Computed values

UCuBi₂ (space group P4/nmm) by PBEsol (remark: not the ground state) → computed electronic band gap 0.00 eV